compound & space group & system & functional & remark & result \\
\hline
In$_{3}$PAs$_{2}$ & P3m1, #156 & 17% unlike-species pairs, P3m1 ordering & PBE & doubtful: it includes the strain energy of another functional's geometry & configurational energy (P63mc ordering taken as zero) -0.290 meV/atom \\
EuB$_{2}$C$_{2}$ & P4$_{2}$/mmc, #131 & - & PBE+U & - & largest atomic spin magnetic moment 6.670 μB \\
Cu$_{2}$MnSnTe$_{4}$ & I$\bar{4}$2m, #121 & - & PBE & - & density of states within about 0.2 eV of the Fermi energy 0.286 states/eV per atom; electron spin polarization in an energy window around E$_{F}$ 2.15 %; largest atomic spin magnetic moment 4.424 μB \\
PtZrSe$_{4}$ & P$\bar{3}$m1, #164 & - & rev-vdW-DF2 & - & V/N 23 Å³/atom \\
Ga2SeS & - & sheet, +2% biaxial strain in its plane & vdW-DF-cx & doubtful & electron affinity 4.3 eV \\
ordered MoSe$_{1.5}$Te$_{0.5}$ & Imm2, #44 & under biaxial strain of +1.5% in the (010) plane & r2SCAN+D3(BJ) & - & hole effective mass m$_{h}$* harmonically averaged over directions 0.948 m₀; elastic strain energy 5.704 meV/atom; ⟨σ$_{∥}$⟩ (tension positive) 2.882 GPa \\
ordered AlAs$_{0.5}$Sb$_{0.5}$ & P3m1, #156 & - & r2SCAN+D3(BJ)-ATM & - & lowest optical phonon frequency at Γ (imaginary shown as negative) 38.56 cm^-1 \\
Al2Cu & P-3m1 & +4.5% biaxial strain in the (11-20) plane & PBE & - & lowest optical phonon frequency at Γ (imaginary shown as negative) 123.1 cm^-1 \\
GaAlNAs & P3m1, #156 & cell parameters taken from GaAlNP & WC & - & density of states within about 0.2 eV of the Fermi energy 0.101 states/eV per atom \\
MgAl & P4/mmm, #123 & - & PBE+D4 & - & density of states within about 0.4 eV of the Fermi energy 0.391 states/eV per atom \\
Ag4OI2 & I4/mmm & - & PBEsol & - & crystal density 7.809 g/cm³; mean NN distance 2.439 angstrom; cell parameter a 4.392 angstrom; unit-cell parameter c 15.46 angstrom; average distance from the Ag site to its first coordination shell 2.267 angstrom \\
La2TiRuO6 & P4/mmm & at 4 GPa & PBEsol & - & theoretical E$_{g}$ 0.0 eV \\
orthorhombic TaZrGe2 & Immm & - & PW91 & doubtful: it includes the strain energy of another functional's geometry & ΔH$_{f}$ -0.3 eV/atom \\
Sr$_{2}$GaTaO$_{6}$ & I4/m, #87 & uniaxial strain ε = -1% along [001] & PBE & - & elastic strain energy 0.741 meV/atom; uniaxial tensile stress (negative in compression) -1.934 GPa \\
Pb$_{2}$SnTiO$_{6}$ & Pmm2, #25 & +1.6% (001) biaxial strain, out-of-plane dimension fixed & PBE & - & elastic strain energy 5.113 meV/atom; ⟨σ$_{∥}$⟩ (tension positive) 3.672 GPa \\
fluorite-type CoSi2 & Fm-3m & +1.6% biaxial strain in the (001) plane & PET-MAD-S 1.6 (machine-learned potential) & - & elastic strain energy 3.025 meV/atom; ⟨σ$_{∥}$⟩ (tension positive) 2.848 GPa \\